{"compound": "tetragonal O5Sc2Sr3Te", "space_group": "P4/mmm, #123", "method": "DFT (r2SCAN)", "hydrostatic bulk modulus [GPa]": 84.4}